Within rev-vdW-DF2, the band of the rock of CH3 bonded to N (the 3rd highest in wavenumber of 4 such; one mode per cell) at the reacting site after the step O-H* + SiMe2(NMe2)2 → O-SiMe2(NMe2)* + HNMe2 on α-cristobalite SiO2(101) with 4.9 single silanols per nm² (1.6 nm² cell) (remark: not checked against measurements; the product may have lower forms) is found to have an infrared intensity (per cell, field normal to the surface) of 7.7 km/mol.